compound  space group  system  method  remark  isotropic ²⁷Al hyperfine coupling a [MHz]  axial ²⁷Al hyperfine coupling b (A∥ = a + 2b) [MHz]
wurtzite aluminum nitride  -  complex of Al-site Hf and a N monovacancy (Hf_Al–V_N), charge -1, spin 1/2, about C1 symmetry, nucleus: Al with 3 N at 1.93 to 1.95 Å, 2.83 Å from the atom with the most spin  HSE06  the isotropic part lacks core polarization  243  16.4
α-alumina  R-3c  Al-site Mn (Mn_Al), charge -1, spin 5/2, about C3 symmetry, nucleus: Al with 6 O at 1.83 to 2.02 Å, 2.82 Å from the atom with the most spin, mean of 3 alike  DD-PBE0 on HSE06 geometries  the isotropic part lacks core polarization  -0.12  0.83